Calculated properties

According to HSE06+D3(BJ), ordered GaTe0.625Se0.125S0.25 (space group Pm) (remark: doubtful: it includes the strain energy of another functional's geometry) has a ΔE_mix vs. Pm Ga8Te5Se3 and Pm Ga8Te5S3 of 1.408 meV per atom.
According to HSE06+D3(BJ), ordered GaTe0.625Se0.25S0.125 (space group Pm) (remark: doubtful: it includes the strain energy of another functional's geometry) has a ΔE_mix vs. Pm Ga8Te5Se3 and Pm Ga8Te5S3 of 2.127 meV per atom.